First-principles data

| Formula | Symmetry | Case | Functional | Remark | Result |
|---|---|---|---|---|---|
| iridium monosilicide (IrSi) | Pnma, no. 62 | freestanding 1.26 nm (001) film, atomic layers: 16, termination: Si on Ir (both surfaces), as-cut outer layer spacing: 0.89 Å | PBEsol on rescaled r2SCAN geometries | not checked against measurements | energy ΔE above the bulk crystalline phase (T = 0 K) 0.348 eV atom⁻¹; excess energy normalized by the nominal surface area at 0 K 2.48 J/m^2 |
| Re | P63/mmc | free-standing 2.9 nm thick (0001) film, 13 atomic layers | r2SCAN meta-GGA | not checked against measurements | energy ΔE above the bulk crystalline phase (T = 0 K) 0.174 eV atom⁻¹; excess energy normalized by the nominal surface area at 0 K 2.76 J/m^2 |
| Os2Al3 | I4/mmm, no. 139 | free-standing [100] NW (diameter 0.75 nm), modeled as a periodic Al6Os4 cell of 10 atoms | r2SCAN meta-GGA | not checked against measurements; magnetic here, unlike the bulk, perhaps spuriously | energy ΔE above the bulk crystalline phase (T = 0 K) 1.162 eV atom⁻¹; excess energy normalized by the nominal surface area at 0 K 2.55 J/m^2 |
| tantalum disilicide (TaSi2) | P6222, no. 180 | freestanding 0.37 nm (10-10) film, 5-layer slab, Si-terminated on both sides, outermost Si–Si interlayer spacing 0.66 Å before relaxation | PBEsol on rescaled r2SCAN geometries | not checked against measurements | formation energy per atom relative to the bulk compound at 0 K (chemical potential of excess atoms taken from silicon in the diamond structure) 0.888 eV atom⁻¹; nominal-area surface energy γ (0 K, excess atoms at the chemical potential of bulk Si in the diamond structure) 1.82 J/m^2 |
| nickel (Ni) | Fm-3m, no. 225 | free-standing [110] NW (diameter 0.61 nm), 7 atoms in one repeat length | RPBE on rescaled PBEsol geometries | not checked against measurements | energy ΔE above the bulk crystalline phase (T = 0 K) 0.920 eV atom⁻¹; excess energy normalized by the nominal surface area at 0 K 2.07 J/m^2 |
| Cu2Al3 | P-3m1 | free-standing 0.82 nm thick (11-20) film, 4 atomic layers | PBEsol on rescaled r2SCAN geometries | not checked against measurements | energy ΔE above the bulk crystalline phase (T = 0 K) 0.248 eV atom⁻¹; excess energy normalized by the nominal surface area at 0 K 1.12 J/m^2 |
| titanium monosilicide (TiSi) | Pnma, no. 62 | freestanding 1.45 nm (010) film, thickness of 8 atomic planes | RPBE on rescaled r2SCAN geometries | not checked against measurements | energy ΔE above the bulk crystalline phase (T = 0 K) 0.225 eV atom⁻¹; excess energy normalized by the nominal surface area at 0 K 1.74 J/m^2 |
| Ni2Al3 | P-3m1, no. 164 | freestanding 1.8 nm (10-10) film, 16 atomic layers, symmetric Al termination | RPBE on rescaled r2SCAN geometries | not checked against measurements | per-atom excess energy E_exc vs. bulk (0 K, extra atoms vs. Al metal) 0.130 eV atom⁻¹; surface energy per nominal area at 0 K (excess atoms referenced to Al metal) 1.35 J/m^2 |
| Al3Ir | P63/mmc, no. 194 | free-standing [2-1-10] NW (diameter 0.43 nm), modeled as a periodic Al3Ir cell of 4 atoms | RPBE on rescaled r2SCAN geometries | not checked against measurements; run without spin, though it may be magnetic | energy ΔE above the bulk crystalline phase (T = 0 K) 1.464 eV atom⁻¹; excess energy normalized by the nominal surface area at 0 K 1.60 J/m^2 |
| Al3Zr | I4/mmm | free-standing 0.96 nm diameter [110] nanowire, D023 structure, 24 atoms per repeat, as Al18Zr6 | r2SCAN meta-GGA | not checked against measurements; magnetic here, unlike the bulk, perhaps spuriously | energy ΔE above the bulk crystalline phase (T = 0 K) 0.781 eV atom⁻¹; excess energy normalized by the nominal surface area at 0 K 1.75 J/m^2 |
| osmium monosilicide (OsSi) | Pm-3m, no. 221 | free-standing [100] NW (diameter 1.15 nm), modeled as a periodic Os12Si12 cell of 24 atoms | PBEsol on rescaled r2SCAN geometries | not checked against measurements; run without spin, though it may be magnetic | energy ΔE above the bulk crystalline phase (T = 0 K) 0.730 eV atom⁻¹; excess energy normalized by the nominal surface area at 0 K 2.65 J/m^2 |
| Pt2Si | I4/mmm | free-standing 1.65 nm thick (101) film, 15 atomic layers, both faces Pt-terminated and cut 0.82 Å above the next Si layer | PBEsol on rescaled r2SCAN geometries | not checked against measurements | energy ΔE above the bulk crystalline phase (T = 0 K) 0.178 eV atom⁻¹; excess energy normalized by the nominal surface area at 0 K 1.52 J/m^2 |